DFT results

With DFT (r2SCAN), we obtain for SnAu₅Ge [P4/mmm, #123] a Vzz at the Sn nucleus of -5.65 ×10²¹ V/m², an asymmetry parameter of the electric field gradient at Sn of 0.00, a Vzz at the Ge nucleus of 6.76 ×10²¹ V/m², an asymmetry parameter of the electric field gradient at Ge of 0.00, a Ge quadrupolar coupling constant CQ (absolute value) of 32.0 MHz and a highest Ge NQR frequency of 5.34 MHz.